DFT results

Fe2P-type Pd2Ge
functional: PBE
mean atomic volume: 15.6 Å³ per atom

Al3GaO6 (Pm, #6)
functional: PBEsol
mean atomic volume: 9.3 Å³ per atom